Calculated properties

Q: What does TASK give for interstitial H near the interface of amorphous HfO2 on amorphous In2O3 (0.9 Å into the amorphous In2O3 from interface 1, bonded to 1 O at charge +1, bonded to 1 In at charge -1) (remark: one site in one model; one charge is only metastable; its depth differs with its charge; the same calculation in HSE06 missed its lab check)?
A: The thermodynamic transition level ε(+1/-1) relative to the valence band maximum of amorphous In2O3 is 2.87 eV.